First-principles data

otherwise H-covered Si(001)-2×1, band of the wag of GeH2 bonded to two Ge (one mode per cell) at the reacting site after the step Ge2H6(g) → Ge2H5* + H* (at the two atoms of one dimer (bare Ge and bare Ge)), 2.4 nm² cell by DFT (PBEsol) (remark: not checked against measurements; the product may have lower forms; rough, from few k-points) -> infrared intensity (per cell, summed over both in-plane directions) 360 km/mol